Simulation summary

[PBEsol ΔSCF on HSE06 geometries] layer of (100)-oriented o-Hf₀.₅Zr₀.₅O₂ with an amorphous SiO₂ underlayer, added Al atom (bonded to 4 O at 1.77 to 1.83 Å; 1.7 Å into the orthorhombic Hf0.5Zr0.5O2 from the interface) at an O vacancy with 2 Al in place of Hf and Zr beside it (charge 0; 1.1 Å into the orthorhombic Hf0.5Zr0.5O2 from the interface) in a stack (remark: atoms' shifts narrowly missed their lab check; one small model of the interface; the alloy is an ordered stand-in): core-level Al 2p binding energy (from the valence band maximum of orthorhombic Hf0.5Zr0.5O2, calibrated to one measured line) = 72.75 eV